DFT results

NaBaVO4 in Cmcm / DFT (r2SCAN) / electron density-of-states effective mass: 1.9 m0 / effective density of states in the conduction band at 300 K: 6.6e+19 cm^-3 / E_CB2 − E_CB1: 0.13 eV / mh*: 2.5 m0 / mh* (DOS): 2.6 m0 / effective DOS Nv (T = 300 K): 1e+20 cm^-3
monoclinic Ba2MgAl2As4 in C2/m / r2SCAN+rVV10 / electron density-of-states effective mass: 0.54 m0 / effective density of states in the conduction band at 300 K: 9.9e+18 cm^-3 / E_CB2 − E_CB1: 0.83 eV / mh*: 0.61 m0 / mh* (DOS): 2.8 m0 / effective DOS Nv (T = 300 K): 1.2e+20 cm^-3
monoclinic NaTl3Fe2Cl8 in C2 / r2SCAN+U+rVV10 / electron density-of-states effective mass: 19 m0 / effective density of states in the conduction band at 300 K: 2.1e+21 cm^-3 / energy separation to the next conduction band of the same spin: 0.00 eV / mh* (DOS): 17 m0 / effective DOS Nv (T = 300 K): 1.8e+21 cm^-3 / spacing between the uppermost valence band and the next one of like spin: 0.00 eV
rhombohedral Ba4CaMn2MoO12 in R3m / r2SCAN+U / electron density-of-states effective mass: 10 m0 / effective density of states in the conduction band at 300 K: 8.2e+20 cm^-3 / energy separation to the next conduction band of the same spin: 0.01 eV / mh*: 6.4 m0 / mh* (DOS): 5.1 m0 / effective DOS Nv (T = 300 K): 2.9e+20 cm^-3
rhombohedral CaGe(SO4)3 in R3c / DFT (r2SCAN) / electron density-of-states effective mass: 0.45 m0 / effective density of states in the conduction band at 300 K: 7.6e+18 cm^-3 / E_CB2 − E_CB1: 3.04 eV / mh*: 10 m0 / mh* (DOS): 13 m0 / effective DOS Nv (T = 300 K): 1.1e+21 cm^-3
monoclinic CsRbAuF6 in Cm / DFT (r2SCAN) / electron density-of-states effective mass: 12 m0 / effective density of states in the conduction band at 300 K: 1e+21 cm^-3 / energy separation to the next conduction band of the same spin: 0.04 eV / mh* (DOS): 24 m0 / effective DOS Nv (T = 300 K): 3e+21 cm^-3 / spacing between the uppermost valence band and the next one of like spin: 1.28 eV
triclinic Y6IrBr10 in P-1 / r2SCAN+rVV10 / electron density-of-states effective mass: 5.6 m0 / effective density of states in the conduction band at 300 K: 3.3e+20 cm^-3 / energy separation to the next conduction band of the same spin: 0.79 eV / energy separation to the opposite-spin conduction band minimum: 0.81 eV / mh*: 1.4 m0 / mh* (DOS): 1.7 m0
rhombohedral RbNiPO4 in R-3 / r2SCAN+U / electron density-of-states effective mass: 17 m0 / effective density of states in the conduction band at 300 K: 1.8e+21 cm^-3 / energy separation to the next conduction band of the same spin: 0.00 eV / mh*: 7.6 m0 / mh* (DOS): 11 m0 / effective DOS Nv (T = 300 K): 9.4e+20 cm^-3
LiTlSr2Br6 in R3 / r2SCAN+rVV10 / electron density-of-states effective mass: 0.99 m0 / effective density of states in the conduction band at 300 K: 2.5e+19 cm^-3 / E_CB2 − E_CB1: 0.83 eV / mh*: 5.7 m0 / mh* (DOS): 9.5 m0 / effective DOS Nv (T = 300 K): 7.4e+20 cm^-3
monoclinic PdGeS3 in C2/m / r2SCAN+rVV10 / electron density-of-states effective mass: 1.0 m0 / effective density of states in the conduction band at 300 K: 2.5e+19 cm^-3 / E_CB2 − E_CB1: 0.19 eV / mh*: 1.3 m0 / mh* (DOS): 1.7 m0 / effective DOS Nv (T = 300 K): 5.5e+19 cm^-3
rhombohedral K2BaCdBr6 in R3 / r2SCAN+rVV10 / electron density-of-states effective mass: 0.49 m0 / effective density of states in the conduction band at 300 K: 8.6e+18 cm^-3 / E_CB2 − E_CB1: 1.52 eV / mh*: 8.1 m0 / mh* (DOS): 15 m0 / effective DOS Nv (T = 300 K): 1.5e+21 cm^-3
cubic K2CuAsBr6 in Fm-3m / r2SCAN+rVV10 / electron density-of-states effective mass: 0.65 m0 / effective density of states in the conduction band at 300 K: 1.3e+19 cm^-3 / E_CB2 − E_CB1: 2.53 eV / mh*: 0.35 m0 / mh* (DOS): 0.96 m0 / effective DOS Nv (T = 300 K): 2.4e+19 cm^-3